compound	symmetry	case	method	remark	segregation energy per Ru atom from the bulk to the relaxed fracture surface (negative for an embrittler) [eV]	relative change in relaxed cleavage energy compared with the pristine crystal [%]
cubic Cu	#225	cleavage fracture on a (111) plane decorated with Ru_Cu substitutional defects, Ru coverage of the plane 18.09 atoms nm⁻² or 1 per primitive 1×1 cell, no net cell charge, cleavage through a 2.06 Å interlayer gap	r²SCAN+rVV10 on r²SCAN geometries	the same calculation in r2SCAN missed its lab check	0.21	16.0